When the dissociation of adsorbed TiCl into adsorbed Ti and Cl on the Al-terminated Al3Ti(110) surface precovered with 5.7 Al(CH3) per nm² (in-plane cell area 1.4 nm²) is calculated with optB88-vdW//rev-vdW-DF2 (remark: this method puts whole depositions too far uphill; the layer rearranges into a lower form than its reference; an adsorbed state may be short-lived; the layer has a lower arrangement that the search missed; the search may have missed a lower arrangement of the layer), the reaction energy (each species adsorbed separately) is 0.41 eV. When the surface reaction CHCHCHC(ads) + O(ads) → CCHCHC(ads) + OH(ads) on Rh(100) is calculated with optB88-vdW//rev-vdW-DF2 (remark: not checked against measurements), the reaction energy (each species adsorbed separately) is -0.39 eV.